First-principles data

According to transition-state theory on rev-vdW-DF2//r2SCAN+rVV10, tetrakis(dimethylamido)hafnium adsorbed on a full inhibitor layer of benzotriazole (bound by benzotriazole → C6H4N3* + ½ H2; 4.7 per nm²) on clean copper (111) surface (supercell area 1.48 nm², p_gas = 10 Pa) (remark: not checked against measurements; with estimated vibrations) has a log10(θ) at adsorption-desorption equilibrium for the intact molecule, 250 °C, reactions ignored of -10.4.
According to r2SCAN+rVV10, the band of the rock of CH3 bonded to N (mixed with the antisymmetric N-C stretch of CH3 bonded to N; the 4th highest in wavenumber of 4 such; one mode per cell) at the reacting site after the step O-H* + O-Hf(C5H5)(NMe2)2* → (O)2Hf(C5H5)(NMe2)* + HNMe2 (earlier: HfCp(NMe2)3 binds at O-H and loses NMe2 as HNMe2) on SiO₂ (amorphous, surface OH: 4.1 nm⁻²) (1.5 nm² supercell) (remark: such values missed their lab check in r2SCAN+rVV10; one small patch, and a learned potential made the glass; the product may have lower forms) has a ν̃_harm of 1070 1/cm and an ω_harm (D in place of H) of 831 1/cm.
At the rev-vdW-DF2 level, CH₂C(C)CC(CH)CH(ads) → CH₂C(C)CCCH(ads) + CH(ads) on Ru(101̄5) (remark: not checked against measurements) shows a reaction energy E_rxn, non-interacting separate adsorbates of -0.88 eV.
According to LDA, monoclinic (P21/c) HfO2 with Y on 3.12% of the cation sites, Sc on 3.12% of the cation sites and compensating vacancies on 1.56% of the O sites (stress-free, one quasi-random Hf30YScO63 cell) (remark: not checked against measurements) has a total energy difference with respect to the polar Pca2_1 polymorph of -44.8 meV per formula unit.
According to rev-vdW-DF2, MoF(ads) on Si-terminated MoSi₂(112), tetragonal phase (remark: this method missed its lab check; some starts fell apart, so it may be short-lived) has an E_form (ref. Mo(s), HF(g), H₂(g)) of -1.10 eV.
At the r2SCAN+SOC level, LaPt₂B (P6₂22) (after r2SCAN structural relaxation) shows a product of bulk resistivity and electron mean free path for current along a, with constant mean free path of 39.8 ×10⁻¹⁶ Ω m², a ρλ along the c axis at constant λ of 25.5 ×10⁻¹⁶ Ω m² and a product of bulk resistivity and electron mean free path ρ0λ (constant λ, conductivity averaged over directions) of 33.5 ×10⁻¹⁶ Ω m².
According to DD-RSH-CAM, gold replacing silicon (AuSi) in zinc blende GeSi (remark: unreliable, as a larger cell changes the relaxation energy greatly) has a mean phonon energy of the q → q + 1 hole-capture transition with q = -1 of 30 meV.
At the B2GP-PLYP-D3(BJ)//ωB97X-D3(BJ) level, Te(CF₃)⁺ formation from gas-phase TeH(CF₃) (e⁻ + TeH(CF₃) → Te(CF₃)⁺ + H + 2e⁻) (remark: not checked against measurements) shows a thermochemical onset at 0 K of 11.85 eV.
According to PBEsol on HSE06 geometries, a nitrogen-on-silicon antisite (NSi) in β-silicon nitride (charge -2, spin 1/2, about C1 symmetry, nucleus: N with 1 N at 1.42 Å and 2 Si at 1.75 to 1.78 Å, 1.42 Å from the atom with the most spin) has a ¹⁴N isotropic hyperfine coupling constant of -0.96 MHz, a dipolar hyperfine coupling T of ¹⁴N (A∥ = A_iso + 2T) of 7.67 MHz, a CQ(¹⁴N) of 3.84 MHz and a Voronoi spin population of the atom of 0.153 electrons.
According to LAK on r2SCAN geometries, an O atom (bonded to 1 In and 2 Ga at 1.81 to 2.13 Å) in In-Ga-Zn oxide (amorphous, 1:2:1 metal atomic ratio) (quenched, defect-free, sample ID 1) (remark: such values missed their lab check; a learned potential made the glass; the sign means little, as η is near 1) has a C_Q(¹⁷O) of 4.94 MHz.
According to r2SCAN+rVV10//rev-vdW-DF2, adsorbed layer of F atoms on N/Ti-terminated TiN(100) (1.07 nm² surface supercell) (remark: not checked against measurements; the surface itself rearranges) has an average formation energy per adsorbate with respect to F₂ gas, 14.9 adsorbates/nm² of -3.83 eV.
According to r2SCAN, interstitial H (charge 0; as H on metal; nearest metals Zn at 1.8 Å, Ga at 2.2 Å, In at 2.5 Å, Ga at 3.2 Å and Ga at 3.4 Å) in In-Ga-Zn oxide (amorphous, 2:3:1 metal atomic ratio) (remark: not checked against measurements; a learned potential made the glass; the structure isn't a minimum in HSE06; this form is never the stable one in HSE06) has a standard deviation of the full EPR spectrum due to In, Ga and H hyperfine splittings of 19.1 mT, an RMS field spread σB of the whole In, Ga and H EPR hyperfine pattern about its center of gravity (largest single-nucleus contribution excluded) of 13.3 mT and a PR_spin (fraction of cell, ≈170 atoms) of 0.025.